{"formula": "monoclinic Zn6S2Se3Te", "sg": "Cm, monoclinic", "case": "under uniaxial strain of -3.6% in the [010] direction, other dimensions fixed", "xc": "DFT (PBEsol)", "remark": "doubtful", "harmonic mean of the directional hole effective masses [mₑ]": 0.450}
{"formula": "monoclinic GeSiO4", "sg": "C2, monoclinic", "xc": "DFT (PBE)", "remark": "doubtful", "harmonic mean of the directional hole effective masses [mₑ]": 4.405}
{"formula": "monoclinic InGaSTe", "sg": "Pm, monoclinic", "case": "(001) in-plane biaxial strain of +2.4%", "xc": "AM05", "harmonic mean of the directional hole effective masses [mₑ]": 1.049}
{"formula": "cubic silver(I) bromide", "sg": "F-43m, cubic", "case": "+1.5% biaxial (001) strain at constant perpendicular cell length", "experiment": "unstrained AgBr (Fm-3m): hole mass = 0.79 m_e (single crystal, polaron mass; one of two values from band anisotropy, cyclotron resonance)", "xc": "PBEsol+D3(BJ)", "harmonic mean of the directional hole effective masses [mₑ]": 0.459, "strain energy [meV per atom]": 2.752, "mean biaxial stress (tension positive) [GPa]": 1.176}
{"formula": "orthorhombic CuBiO2", "sg": "Immm, orthorhombic", "case": "(010) in-plane biaxial strain of -1.5%", "xc": "LAK", "harmonic mean of the directional hole effective masses [mₑ]": 1.508, "strain energy [meV per atom]": 5.223, "mean biaxial stress (tension positive) [GPa]": -2.786}
{"formula": "monoclinic Zn2ScAl3O8", "sg": "Cm, monoclinic", "xc": "r2SCAN+rVV10", "remark": "doubtful", "harmonic mean of the directional hole effective masses [mₑ]": 2.126}
{"formula": "rhombohedral Na2HfMoO6", "sg": "R3, rhombohedral", "xc": "LDA (VWN)", "remark": "doubtful", "harmonic mean of the directional hole effective masses [mₑ]": 4.319}
{"formula": "monoclinic Sn3Ge2SiN8", "sg": "Pm, monoclinic", "xc": "DFT (PBEsol)", "remark": "doubtful", "harmonic mean of the directional hole effective masses [mₑ]": 1.609}